1. tetragonal BaPbW2O8 (I-4, no. 82): PBEsol extraordinary minus ordinary refractive index -0.032
2. tetragonal ordered Mg0.5Zn0.5F2 (I41md, no. 109): PBEsol extraordinary minus ordinary refractive index 0.020